With BEEF-vdW, we obtain for VSnSSe3 in Pm, monoclinic a formation energy of -0.47 eV/atom. Calculations on Cs2AlHF4 in P4/mmm with SevenNet-l3i5 (machine-learned potential) yield a formation energy of -2.64 eV/atom. With r2SCAN+D4, we obtain for Rb2CdZn2S4 in C2/m a formation energy of -1.14 eV/atom. Calculations on Ni2GeS4 in Fd-3m, cubic with DFT (PBEsol) yield a formation energy of -0.34 eV/atom.